{"compound": "Ga3B3N5As", "space_group": "Cm, #8", "system": "uniaxially strained by +1.6% along [100]", "method": "GGA-PBEsol", "longest distance from N to its first shell of neighbours [Å]": 1.849, "mean transverse strain [%]": -0.531}
{"compound": "Sr2Li2CTe", "space_group": "Pmn2_1, #31", "system": "uniaxially strained by +0.8% along [100]", "method": "PET-OMat-S (machine-learned potential)", "volume [Å³/atom]": 23.5}